DFT results

TASK gives a complex of added Cl and an As dangling bond (back bonds to two Ga and one In) in the vicinity of the Al2O3–In0.5Ga0.5As(110) interface (1.0 Å deep in In0.5Ga0.5As from interface 2, the bottom (110) face of In0.5Ga0.5As in contact with Al2O3) (remark: one site in one model; a lower structure may be missing; the passivant also bonds to other atoms; the passivant doesn't stay bonded at the defect; the defect moves or rebonds away from this site; a nearby site is lower; a lower state of another sort isn't counted; the same calculation in HSE06 missed its lab check) a 0/-2 trap level above the In0.5Ga0.5As valence band edge of 0.83 eV.